DFT results

r2SCAN run on HoMgCd(30-31) surface (space group P-62m, no. 189) finished: surface energy = 1.1 J/m²